First-principles data

Compound  System  Functional  Remark  ⁷¹Ga C_Q [MHz]
low-density amorphous InGaZnO4 (5.24 g/cm³)  Ga atom (bonded to 4 O; 3.71 Å from the defect) at interstitial H (charge -1; as H on metal; nearest metals In at 1.8 Å, In at 1.9 Å, Zn at 2.6 Å, Ga at 2.8 Å and In at 3.4 Å)  LAK on r2SCAN geometries  such values missed their lab check; a learned potential made the glass; usually not the lowest form at this charge; includes a lasting rearrangement of the glass; the sign means little, as η is near 1  -12.4